When ZrGe2CuN (space group P4/mmm) is calculated with PET-OMAD-S (machine-learned potential), the ΔEf is 0.01 eV/atom.
We ran BEEF-vdW on rhombohedral NaZr2PTe2 (space group R-3m) and found that its ΔEf is -1.13 eV/atom.
When cubic HfZr3CN3 (space group Pm-3m) is calculated with DFT (LDA), the ΔEf is -1.91 eV/atom.
When Pd2AuAl3 (space group P4/mmm) is calculated with optB88-vdW, the ΔEf is -0.67 eV/atom.